Calculations on orthorhombic TiZnNi6 (space group Cmmm) with DFT-PBEsol yield a volume per atom of 11.1 Å^3/atom.